Formula, Symmetry, Case, Functional, Remark, "G_ads/G_total (ballistic, adsorbed N) [%]", "Layer-resolved ballistic conductance fraction (layer 1 from the top, Si plane) [%]", "Layer-resolved ballistic conductance fraction (layer 2 from the top, Ti plane) [%]", "Layer-resolved ballistic conductance fraction (layer 3 from the top, Si plane) [%]", "Layer-resolved ballistic conductance fraction (layer 4 from the top, Si plane) [%]", "Layer-resolved ballistic conductance fraction (layer 5 from the top, Ti plane) [%]"
titanium disilicide (TiSi2), Fddd, "freestanding (010) thin film (t = 0.62 nm), with a the shortest axis and c the longest, 9 atomic layers, both faces Si-terminated and cut 0.72 Å above the next Ti layer, with 4.9 N atoms/nm² adsorbed in an ordered layer on the top face, 300 K, current along [100], by projection on atomic spheres", r2SCAN, partly reconstructed from the ideal cut, 3.3, 2.2, 12.0, 2.6, 2.8, 26.2